Simulation summary

Crystal & Symmetry & Method & Average volume per atom [Å³/atom] \\
\hline
Mg$_2$Au$_3$Cu intermetallic & Cmmm & PET-MAD-S 1.6 (machine-learned potential) & 17 \\